| formula | symmetry | system | method | remark | result |
|---|---|---|---|---|---|
| HfRh6SiP3 | P-6, No. 174 | neutral vacant phosphorus site (VP), 33-atom cell, from the pure elements | HSE06 hybrid DFT | doubtful: it includes the strain energy of another functional's geometry | E_f 3.51 eV |
| Ag2CuSnSe4 (silver copper tin selenide) | I-42m, No. 121 | (1 0 0) face, 8.5 Å film | DFT-LDA | - | electronic density of states near the Fermi level (within about 0.2 eV) 0.488 states/eV per atom |